crystal & symmetry & case & theory & remark & work function [eV] & experiment \\
\hline
rhombohedral Ga2InLa4 & No. 166 & (10-11) surface plane, 4.5 Å film & DFT (LDA) & - & 2.5 & - \\
Hf2InN & R3m & (11-20) surface, 6.4 Å film & DFT-PBEsol & - & 3.4 & - \\
Cu4Ni & - & (110) thin film, about 8 Å thick ({210} on the underlying cubic axes), with Ru for the outermost Cu & DFT-PBEsol & - & 4.3 & - \\
NbW2 & P-3m1 & (10-10) surface, 7.8 Å film & hybrid DFT (HSE06) & - & 3.9 & - \\
Pt2TiHfSe8 & - & gallium on the platinum site (site 1 of 2) in a sheet, 1 in 4 & DFT (LDA) & - & 5.7 & - \\
tetragonal ZnHf4Mg & No. 123 & (110) surface plane, 8.9 Å film & DFT-PBEsol & - & 4.0 & - \\
RuH & Fm-3m & (110) surface, 11.2 Å film & DFT-PBEsol & - & 4.4 & - \\
W2SeTe3 & - & antimony on the tellurium site (site 1 of 3) in a sheet, 1 in 18 & DFT (LDA) & doubtful & 4.8 & - \\
galena (lead sulphide) & No. 225 & (110) surface plane, 10.4 Å film & DFT (LDA) & - & 4.6 & PbS (Fm-3m): work function = 4.8 eV \\
monoclinic PdPtTe4 & No. 12 & (110) surface plane, 7.9 Å film & DFT (r2SCAN) & - & 4.8 & - \\
L12 Cu3Pd & No. 221 & (311) surface plane, 5.5 Å film & r2SCAN+SOC & - & 4.5 & - \\
hexagonal AuCaAs & No. 187 & (11-20) surface plane, 10.8 Å film & HSE12s & - & 3.9 & - \\